Task: estimate the PET-OMAD-S (machine-learned potential) result for HgTi3 intermetallic (Pm-3m) (remark: without LO-TO splitting).
Answer: ω_max(Γ) 245 1/cm

Q: What does SevenNet-0 (machine-learned potential) give for RuCoAl2 intermetallic (P4/mmm) (remark: without LO-TO splitting)?
A: The ω_max(Γ) is 359 1/cm.

Task: estimate the GGA-PBE result for ZrN (P63/mmc) (remark: without LO-TO splitting).
Answer: ω_max(Γ) 617 1/cm

Task: estimate the SevenNet-0+D3(BJ) (machine-learned potential) result for ordered HgSe0.25Te0.75 (P-43m) (-3.6% uniaxial strain along [111], other dimensions held) (remark: without LO-TO splitting).
Answer: ω_max(Γ) 166 1/cm